formula & space group & method & remark & formation energy [eV per atom] \\
\hline
Hf2RuCu & Fm-3m & RPA@PBEsol & doubtful: it includes the strain energy of another functional's geometry & -0.38 \\
Ca3BaTe4 & P4/mmm, tetragonal & MACE-MPA-0 (machine-learned potential) & - & -1.66 \\
RbGaSbH & P3m1 & WC & - & -0.32 \\
YMn2SnSi & Cmcm & SevenNet-l3i5 (machine-learned potential) & - & -0.42 \\
MnMgSi & P4/nmm, tetragonal & LDA & not the ground state; doubtful: it includes the strain energy of another functional's geometry & -0.21 \\
SnMn4Mg & F-43m, cubic & MACE-MPA-0 (machine-learned potential) & - & 0.18 \\
In3Au6Nb2Ta & Cmmm, orthorhombic & PET-OMAD-S (machine-learned potential) & - & -0.11 \\
Zn2Au2YMg & P-3m1, trigonal & vdW-DF-C09 & - & -0.57 \\